First-principles data

When Rh substituting for V in Ba3V2O8 (R-3m) (1 in 4) is calculated with vdW-DF (remark: doubtful: it includes the strain energy of another functional's geometry), the energy of substitution is 8.79 eV.

When Zn2CaCs2Se4 (C2/m, No. 12) is calculated with r2SCAN, the E_form is -1.41 eV per atom.

We ran HSE06 on anti-ThCr2Si2-type BiLa2O2 and found that its electronic DOS in a window of about ±0.4 eV centered on the Fermi energy is 0.138 states/eV per atom.

When a Ni_Co center (8-fold site) in Al2Co3Fe (P4/mmm, No. 123) (1 out of 12) is calculated with HSEsol (remark: doubtful: the cells may be in different spin or electronic states, so their differences needn't come from the stated change), the electronic DOS in a window of about ±0.4 eV centered on the Fermi energy is 0.230 states/eV per atom, the spin polarization P close to the Fermi level is 16.93 % and the net spin magnetization integrated over the cell is 24.16 μ_B.

When a Zn_Bi center in Bi2Si3O9 (P63/m, No. 176) (1 out of 4) is calculated with HSE06 (remark: doubtful: it includes the strain energy of another functional's geometry), the energy of substitution is 3.05 eV.

We ran HSE06 on a v_Rh (q = 0) center (site 3 of 3) in Rh5Sc6Ge (Immm, No. 71) (24-atom supercell) and found that its electronic DOS in a window of about ±0.4 eV centered on the Fermi energy is 0.395 states/eV per atom.

When the (100) facet of MnY2AsO8 (I-4m2, No. 119) (10.6 Å thick) is calculated with HISS, the theoretical bandgap energy is 3.78 eV.

When Nb substituting for Mo in TiMoSi3C5 (P3m1) (1 in 4) is calculated with r2SCAN (remark: doubtful: the average over energy may be far from the value at the Fermi level itself, and can even change the other way), the electronic DOS in a window of about ±0.4 eV centered on the Fermi energy is 0.275 states/eV per atom.

When the (10-10) facet of AuNiPd2 (R-3m, No. 166) (5.6 Å thick) is calculated with PBEsol, the surface energy is 1.71 J m-2.

We ran HSE06 on Pt16Sn2W9 (Immm, No. 71) (pair in the close arrangement) (remark: doubtful: it includes the strain energy of another functional's geometry) and found that its pair interaction energy (negative = attractive) is -0.239 eV.

When an Al_Sn center in SnTiTe4 (I-4, No. 82) (1 out of 5) is calculated with PBEsol, the energy of substitution is -0.17 eV.

When an Al_Ge center in InCr4GeC2 (P-6m2, No. 187) (1 out of 4) is calculated with r2SCAN (remark: doubtful), the energy of substitution is -2.80 eV.

We ran rev-vdW-DF2 on ReNb2TaS8 (Imm2, No. 44) and found that its electronic DOS in a window of about ±0.4 eV centered on the Fermi energy is 0.391 states/eV per atom.

We ran WC on Sr2Pd4AuGa3 (P-4m2) (remark: doubtful: it includes the strain energy of another functional's geometry) and found that its E_form is -0.69 eV per atom.

We ran EAM (force field) on the (101) surface of Zr4PdAg (P4/mmm) (12.6 Å film) and found that its surface energy is 1.56 J m-2.

When aluminium vanadate (Cmcm, No. 63) is calculated with r2SCAN-L, the hole effective mass (harmonic mean over directions) is 1.990 mₑ.